Simulation summary

* Ba2SrCaTe4 (P2/m): r2SCAN+rVV10 computed widest band gap in the vicinity of the Fermi level 1.874 eV, computed energy of the lowest unoccupied state relative to the highest occupied state 1.874 eV
* SrCaZnPAs (Cmc21), neutral Zn-on-P antisite, 30-atom cell: BEEF-vdW computed widest band gap in the vicinity of the Fermi level 0.364 eV, computed energy of the lowest unoccupied state relative to the highest occupied state 0.000 eV
* ordered PdSe0.5S1.5 (Pc, no. 7), neutral Se-site vacancy (VSe), 24-atom supercell: hybrid DFT (HSE06) computed widest band gap in the vicinity of the Fermi level 0.530 eV, computed energy of the lowest unoccupied state relative to the highest occupied state 0.530 eV
* CaMg2AsBi (P3m1), Ge substituting for Bi, 1 in 9: DFT-PBEsol computed widest band gap in the vicinity of the Fermi level 0.569 eV, computed energy of the lowest unoccupied state relative to the highest occupied state 0.000 eV